With DD-RSH-CAM, we obtain for Mo_i in Al3GaP4 in P-43m, cubic (atomically ordered alloy) (remark: a lower state may be missing; less sure for a partly filled d or f shell; a charge may not be stable; this method missed its lab check) a trap level Et − Ev (2+/3+) of 0.15 eV and a trap depth Ec − Et (2+/3+) of 2.31 eV.

Calculations on As_Y in YAG (yttrium aluminium garnet) in Ia-3d, cubic with r2SCAN with HSE06 band edges (remark: the host's gap may be too narrow) yield a trap level Et − Ev (2−/0) of 4.92 eV and a trap depth Ec − Et (2−/0) of 1.33 eV.

Calculations on C_Si–C_Si in β-trisilicon tetranitride (N↑ − N↓ equivalent to 1 μB at q = +1 and 0 μB at q = 0, higher-lying local minimum at q = 0) with HISS (remark: the pair isn't bound at some charges; this method missed its lab check) yield a trap level Et − Ev (0/1+) of 2.03 eV and a trap depth Ec − Et (0/1+) of 4.59 eV.

With G₀W₀@r2SCAN + r2SCAN relaxation energies, we obtain for interstitial P in Si2CN4 in Aea2 (remark: a lower state may be missing; the carriers may be the host's own; a charge may not be stable; the host's gap may be too narrow; not converged with the cell's size; not checked against measurements) a trap level Et − Ev (2−/1−) of 5.52 eV.

With r2SCAN+rVV10 + spin-orbit coupling, we obtain for the Si_W-V_S defect pair in a free-standing 2H-WS2 monolayer (remark: such values missed their lab check) a trap level Et − Ev (2−/1−) of 2.27 eV, a trap depth Ec − Et (2−/1−) of -0.56 eV and a CTL (-1/-2) w.r.t. vacuum of -3.46 eV.

Calculations on In on Si's site in ZrSiO4 in I41/amd with G₀W₀@r2SCAN + r2SCAN relaxation energies (remark: the carriers may be the host's own; a charge may not be stable; the host's gap may be too narrow; the carriers probably lie mostly on the host's atoms; not converged with the cell's size; not checked against measurements) yield a trap level Et − Ev (2+/3+) of 0.59 eV.

With r2SCAN+rVV10 with HSE06 band edges, we obtain for Pb on Zn's site in ZnTe in F-43m (remark: spin-orbit coupling matters here, and is left out) a trap level Et − Ev (0/1+) of 0.68 eV and a trap depth Ec − Et (0/1+) of 1.65 eV.

Calculations on K_Ga in luzonite AlGa3As4 in P-43m, cubic (atomically ordered alloy) with DD-RSH-CAM yield a trap level Et − Ev (0/1+) of 0.35 eV and a trap depth Ec − Et (0/1+) of 1.54 eV.